Computed values

Tl2FeFCl3 (space group Immm) | DFT (r2SCAN) (remark: not the ground state) | E_f: -1.43 eV atom⁻¹
Cr2MoVN4 (space group P-6m2), P-6m2 order with 9% unlike pairs | PET-OMat-S (machine-learned potential) | E_f: -0.70 eV atom⁻¹
Cu5Si (space group C2/m) | SevenNet-l3i5 (machine-learned potential) | E_f: -0.05 eV atom⁻¹
Re7Fe (space group Fm-3m) | MS-PBEl (remark: doubtful: it includes the strain energy of another functional's geometry) | E_f: 0.08 eV atom⁻¹
LaIrSbO6 (space group P-31c) | SevenNet-l3i5 (machine-learned potential) | E_f: -1.81 eV atom⁻¹
Hf7Co6 (space group R-3m) | r²SCAN+rVV10 | E_f: -0.18 eV atom⁻¹
ordered In0.25Al0.75P (space group P3m1) | SOGGA (remark: doubtful: it includes the strain energy of another functional's geometry) | E_f: -0.38 eV atom⁻¹
HfZrCoSi2 (space group I-4m2) | hybrid DFT (HSE06) (remark: doubtful: it includes the strain energy of another functional's geometry) | E_f: -0.51 eV atom⁻¹
Ta3Nb3In2 (space group I4mm) | DFT-PBEsol | E_f: -0.02 eV atom⁻¹
ordered Mg0.5Zn0.5Ga2O4 (space group Amm2) | DFT-PBEsol | E_f: -1.94 eV atom⁻¹
CsGdSeS (space group P2/m) | DFT (r2SCAN) | E_f: -2.05 eV atom⁻¹
Ca2LaCuSe4 (space group Cmmm) | PBEsol+D3 (remark: doubtful: it includes the strain energy of another functional's geometry) | E_f: -1.58 eV atom⁻¹
Cs2BaCd2Se4 (space group C2/m) | DFT (r2SCAN) | E_f: -1.39 eV atom⁻¹
ordered Zr0.5Ti1.5CoGe (space group Pm) | MS-B86bl | E_f: -0.56 eV atom⁻¹
L10 FeAu | DFT (LDA) | E_f: 0.23 eV atom⁻¹
SrRuFeP2 (space group I-4m2) | PET-OMat-S (machine-learned potential) | E_f: -0.85 eV atom⁻¹
Li2Ti3TaO8 (space group P4332) | DFT-PBEsol | E_f: -2.81 eV atom⁻¹
BeCd5S4Te2 (space group P3m1) | BEEF-vdW | E_f: -0.57 eV atom⁻¹
MgGa2Te4 (space group Ama2) | AM05 (remark: doubtful: it includes the strain energy of another functional's geometry) | E_f: -0.41 eV atom⁻¹
Y6C2N (space group C2/m) | DFT (r2SCAN) | E_f: -0.76 eV atom⁻¹
VCoSi (space group P-62m) | DFT (r2SCAN) (remark: doubtful: it includes the strain energy of another functional's geometry) | E_f: -0.50 eV atom⁻¹
ordered Hf0.5Ti0.5As0.5Sb0.5 (space group P3m1), P3m1-ordered, unlike-pair fraction 12% | hybrid DFT (HSE06) (remark: doubtful: it includes the strain energy of another functional's geometry) | E_f: -0.79 eV atom⁻¹
Sr2Sn2Bi (space group Cmmm) | LAK (remark: doubtful: it includes the strain energy of another functional's geometry) | E_f: -0.52 eV atom⁻¹
Bi2SO5 (space group P1) | DFT (r2SCAN) | E_f: -1.36 eV atom⁻¹